Formula	System	Functional	Remark	Result
gas-phase reaction SnH3(OSiMe3) → SnH2 + SiMe3(OH)	-	ωB97M(2)//PBE0-D3(BJ)	not checked against measurements	reaction enthalpy ΔHr at T = 298 K 114.6 kJ mol⁻¹
gas-phase reaction MoI4 + NH3 → MoI3(NH2) + HI	-	ωB97M(2)//PBE0-D3(BJ)	not checked against measurements	reaction enthalpy ΔHr at T = 298 K 69.4 kJ mol⁻¹
gas-phase reaction Al(CH3CH(CH3)O)(CH3)2 + Si(NH2)4 → Al(NHSi(NH2)3)(CH3)2 + CH3CH(CH3)OH	second reactant: a molecular model of an amino group; surface modeled: silicon nitride	PBE0-D3(BJ)//ωB97X-D3(BJ)	not checked against measurements; the new group bends back onto the metal, which a surface may not allow	enthalpy change of the reaction at 298 K -18.5 kJ mol⁻¹
gas-phase reaction NiCp2 + NH3 → NiCp(NH2) + CpH	-	r²SCAN-D4//PBE0-D3(BJ)	not checked against measurements	reaction enthalpy ΔHr at T = 298 K 127.0 kJ mol⁻¹
the gas-phase reaction Ga(NEtMe)3 → Ga(NHMe)(NEtMe)2 + C2H4	-	CCSD(T)//PBE0-D3(BJ)	not checked against measurements	reaction enthalpy ΔHr at T = 298 K 74.0 kJ mol⁻¹
gas-phase reaction Hf(CH3)2Cp2 + C6H5OH → Hf(OC6H5)(CH3)Cp2 + CH4	second reactant: a molecular model of a phenolic hydroxyl; surface modeled: an oxidised carbon mask, or a resist	PW6B95-D3(BJ)//ωB97X-D3(BJ)	not checked against measurements	enthalpy change of the reaction at 298 K -187.7 kJ mol⁻¹
gas-phase reaction Nb(NEtMe)5 → Nb(NHMe)(NEtMe)4 + C2H4	-	ωB97M-V//PBE0-D3(BJ)	not checked against measurements	reaction enthalpy ΔHr at T = 298 K 71.8 kJ mol⁻¹; ΔG_rxn at 298 K and 1 bar 17 kJ mol⁻¹; ΔG_rxn at 500 K and 1 bar -20 kJ mol⁻¹; ΔG_rxn at 700 K and 1 bar -56 kJ mol⁻¹
reaction of IrF₆ with CH₃OH to form Ir(CH₃O)F₅ and HF in the gas phase	-	CCSD(T)//ωB97X-D3(BJ)	the same calculation in ωB97M-V missed its lab check on transition metals' reaction enthalpies; a large T1 diagnostic; strong spin-orbit coupling is left out	enthalpy change of the reaction at 298 K -68.5 kJ mol⁻¹
gas-phase reaction Nb(O)Et3 → Nb(O)HEt2 + C2H4	-	PBE0-D3(BJ)	not checked against measurements	reaction enthalpy ΔHr at T = 298 K 124.8 kJ mol⁻¹; reaction entropy at a temperature of 298 K and a pressure of 1 bar 111 J/(mol K)
the gas-phase ligand exchange WOF4 + AlH3 → WH(O)F3 + AlH2F	-	ωB97M-V//ωB97X-D3(BJ)	not checked against measurements	enthalpy change of the reaction at 298 K -56.8 kJ mol⁻¹; ΔrG(100 °C, 1 bar) -67.8 kJ mol⁻¹; ΔrG(200 °C, 1 bar) -70.7 kJ mol⁻¹; ΔrG(300 °C, 1 bar) -73.5 kJ mol⁻¹; ΔrG(400 °C, 1 bar) -76.4 kJ mol⁻¹
vapor-phase conversion of Ru(CO)₄ into RuH(CH₃)(CO)₄ via CH₄ oxidative addition	-	ωB97M-V//ωB97X-D3(BJ)	this method missed its lab check on transition metals' reaction enthalpies	enthalpy change of the reaction at 298 K -36.5 kJ mol⁻¹; ΔrG(100 °C, 1 bar) 16.2 kJ mol⁻¹; ΔrG(200 °C, 1 bar) 30.4 kJ mol⁻¹; ΔrG(300 °C, 1 bar) 44.4 kJ mol⁻¹; ΔrG(400 °C, 1 bar) 58.3 kJ mol⁻¹
gas-phase reaction Sb(OEt)3 + HF → SbF(OEt)2 + EtOH	-	PBE0-D3(BJ)	not checked against measurements	reaction enthalpy ΔHr at T = 298 K -37.1 kJ mol⁻¹; reaction entropy at a temperature of 298 K and a pressure of 1 bar 31 J/(mol K)
gas-phase reaction NiCl2 → NiCl + Cl	-	r²SCAN-D4//PBE0-D3(BJ)	-	reaction enthalpy ΔrH at T = 298 K 411.4 kJ mol⁻¹
gas-phase reaction Si(CH3)3(OC(CF3)(CHC(CF3)(O))) → Si(CH2)(CH3)(OC(CF3)(CHC(CF3)(O))) + CH4	-	ωB97M-V//PBE0-D3(BJ)	not checked against measurements; spin-contaminated	reaction enthalpy ΔrH at T = 298 K 137.0 kJ mol⁻¹
the gas-phase reaction Al(C2H5)2(CH3O) → Al(C2H5)(CH3O)(CH2) + CH3	-	r²SCAN+rVV10//PBE0-D3(BJ)	not checked against measurements	reaction enthalpy ΔrH at T = 298 K 312.6 kJ mol⁻¹
gas-phase reaction In(iPr-fmd)3 + H2O → In(OH)(iPr-fmd)2 + HiPr-fmd	iPr-fmd: N,N'-diisopropylformamidinato	PBE0-D3(BJ)	not checked against measurements	reaction enthalpy ΔHr at T = 298 K 52.6 kJ mol⁻¹; reaction entropy at a temperature of 298 K and a pressure of 1 bar 94 J/(mol K)
gas-phase reaction ZnMe2 + H2S → ZnMe(SH) + CH4	-	PBE0-D3(BJ)	not checked against measurements	reaction enthalpy ΔHr at T = 298 K -113.1 kJ mol⁻¹; reaction entropy at a temperature of 298 K and a pressure of 1 bar 2 J/(mol K)
vapor-phase conversion of Ru(CO)₃ into RuHCl(CO)₃ via HCl oxidative addition	-	CCSD(T)//ωB97X-D3(BJ)	the same calculation in ωB97M-V missed its lab check on transition metals' reaction enthalpies	enthalpy change of the reaction at 298 K -204.1 kJ mol⁻¹
gas-phase reaction Ti(N(CH3)2)4 + cyclo[CH2SiH2CH2SiH2] → Ti(CH2SiH2CH2SiH2N(CH3)2)(N(CH3)2)3	second reactant: a molecular model of a carbosilane ring of two Si; surface modeled: a low-k organosilicate	r²SCAN-D4//ωB97X-D3(BJ)	not checked against measurements	enthalpy change of the reaction at 298 K -57.5 kJ mol⁻¹
gas-phase reaction Rh(hfac)(CO)2 → Rh(hfac)(CO) + CO	hfac: hexafluoroacetylacetonate	ωB97M-V//PBE0-D3(BJ)	not checked against measurements	reaction enthalpy ΔrH at T = 298 K 200.3 kJ mol⁻¹
gas-phase reaction Al(CH3CH(CH2)CH3)2F → AlH(CH3CH(CH2)CH3)F + CH3C(CH2)CH3	-	ωB97M(2)//PBE0-D3(BJ)	the same calculation in ωB97M-V missed its lab check	reaction enthalpy ΔrH at T = 298 K 107.0 kJ mol⁻¹
the gas-phase reaction WCl5 + SiF(OSiH3)3 → WCl4F + SiCl(OSiH3)3	second reactant: a molecular model of a fluoride; surface modeled: silica	PW6B95-D3(BJ)//ωB97X-D3(BJ)	not checked against measurements; strong spin-orbit coupling is left out	enthalpy change of the reaction at 298 K 36.9 kJ mol⁻¹
gas-phase reaction MoOCl4 + H2 → Mo(O)HCl3 + HCl	-	r²SCAN-D4//PBE0-D3(BJ)	not checked against measurements	reaction enthalpy ΔHr at T = 298 K 63.3 kJ mol⁻¹
gas-phase reaction CoO → Co + O	-	ωB97M(2)//PBE0-D3(BJ)	not checked against measurements	reaction enthalpy ΔrH at T = 298 K 416.4 kJ mol⁻¹
gas-phase reaction Si(CH3)3(NHSi(CH3)3) + SiH3NHSiH3 → Si(CH3)3(N(SiH3)2) + Si(CH3)3(NH2)	second reactant: a molecular model of an imide bridge; surface modeled: silicon nitride	r²SCAN-D4//ωB97X-D3(BJ)	not checked against measurements	enthalpy change of the reaction at 298 K -4.1 kJ mol⁻¹
reaction of HfF₄ with HCl to form HfClF₃ and HF in the gas phase	-	PW6B95-D3(BJ)//ωB97X-D3(BJ)	the same calculation in ωB97M-V missed its lab check on transition metals' reaction enthalpies	enthalpy change of the reaction at 298 K 21.1 kJ mol⁻¹
gas-phase reaction NHCHCHNH → NHCHCNH + H	-	RPBE//PBE0-D3(BJ)	not checked against measurements	reaction enthalpy ΔrH at T = 298 K 351.1 kJ mol⁻¹
gas-phase reaction SiHCl3 → SiCl3 + H	-	CCSD(T)//PBE0-D3(BJ)	not checked against measurements	reaction enthalpy ΔrH at T = 298 K 388.1 kJ mol⁻¹
gas-phase reaction WOI3 → WI3 + O	-	PBE0-D3(BJ)	not checked against measurements	reaction enthalpy ΔrH at T = 298 K 661.4 kJ mol⁻¹; entropy change on reaction at a temperature of 298 K and a pressure of 1 bar 128 J/(mol K)
gas-phase reaction Zn(NEtMe)2 → Zn(NHMe)(NEtMe) + C2H4	-	ωB97M(2)//PBE0-D3(BJ)	not checked against measurements	reaction enthalpy ΔHr at T = 298 K 86.0 kJ mol⁻¹
gas-phase reaction AsH2(tBu) → AsH + isobutane	-	ωB97M(2)//PBE0-D3(BJ)	not checked against measurements	reaction enthalpy ΔHr at T = 298 K 132.6 kJ mol⁻¹
gas-phase addition of CH₃OH to MoOCl₄ to form Mo(CH₃O)(OH)Cl₄	-	PBE0-D3(BJ)//ωB97X-D3(BJ)	not checked against measurements	enthalpy change of the reaction at 298 K 4.3 kJ mol⁻¹